Calculated properties

Al5P3Se3 (Pmm2) by HSE06 => formation energy per atom -0.85 eV/atom
Be1 Na1 P1 (P-6m2, #187) by HSE06 => formation energy per atom -0.52 eV/atom